DFT results

compound & symmetry & system & method & remark & result \\
\hline
monoclinic ZrO2 & P21/c & interstitial H next to interstitial H, charge -1, spin 1/2, about C1 symmetry, nucleus: Zr with 7 O at 2.06 to 2.28 Å, 3.32 Å from the atom with the most spin & DD-PBE0 on HSE06 geometries & this charge is never the stable one & net spin on the atom (in its Voronoi cell) 0.038 electrons \\
otherwise H-covered Ge(110) & - & band of the antisymmetric deformation of SiH3 bonded to Si (2 modes per cell) at the reacting site after the step Si2H6(g) → Si2H5* + H* (at two bonded surface atoms (bare Ge and bare Ge)), 1.4 nm² cell & r²SCAN+rVV10 & the product may have lower forms & harmonic wavenumber of the band's lowest mode 938 cm-1; harmonic wavenumber of the band's highest mode 951 cm-1 \\